Calculated properties

We ran r²SCAN on tin-119 Mössbauer spectra of IrLa2Pd3Sn4 (P-4m2, #115) and found that its average isomer shift relative to CaSnO3 or SnO2 is 1.70 mm/s.

When AsC2Ta4Zn (P-6m2, #187) is calculated with r²SCAN, the ωp is 3.63 eV, the RMS Fermi velocity is 4.54 ×10⁵ m/s, the ρ0λ product is 18.2 ×10⁻¹⁶ Ω m², the ωp,min is 3.55 eV, the maximum plasma frequency is 3.67 eV and the resistivity–mean free path product along the best axis is 18.0 ×10⁻¹⁶ Ω m².

We ran r²SCAN on CsF6PbRh (Imma, #74) and found that its computed Eg^dir is 1.33 eV and its computed Eg (with SOC) is 1.31 eV.

We ran r2SCAN+rVV10 on GaS2 (P-1, #2) and found that its average Bader volume of Ga is 12.6 Å³ and its average Bader volume of S is 27.0 Å³.

When Au2Pd3Zn2 (R-3m, #166) is calculated with r²SCAN, the average Bader volume of Pd is 16.0 Å³, the average Bader volume of Au is 20.7 Å³ and the average Bader volume of Zn is 11.8 Å³.

When CaSiF6·2H2O (P21/c, #14) is calculated with r²SCAN, the E_above_hull is 0.0 meV/atom, the atomisation energy per atom is 4.55 eV per atom and the density is 2.70 g/cm³.

We ran r²SCAN on Mg2Au8Ga (Immm) and found that its absorptive part ε2 of the interband dielectric function averaged from 800 to 2500 nm is 44.

We ran r²SCAN on Pd5TlAs (P4/mmm) and found that its E_form is -0.4 eV per atom.

When O4PoRb4 (P-1, #2) is calculated with r²SCAN, the energy offset between the first and second valence bands is 0.01 eV.

We ran r²SCAN on AgCu5 (Pmmm, #47) and found that its modulus of rigidity (G) is 46.4 GPa, its Young's modulus E is 126 GPa, its lateral contraction ratio ν is 0.36, its density is 9.44 g/cm³, its incompressibility K is 146 GPa and its universal anisotropy index A^U is 2.9.

We ran r2SCAN+U on Fe5Li5O12Ti2 (C2, #5) and found that its highest spin moment in any atom-centred sphere is 3.98 μ_B.

When MnS3Zr (P21/m, #11) is calculated with r²SCAN, the effective mass of electrons is 0.87 m₀.